Simulation summary

We ran r2SCAN+rVV10, from the optical spectrum on rock salt HgTe (space group Fm-3m) and found that its free-carrier plasma frequency ωp is 6.38 eV.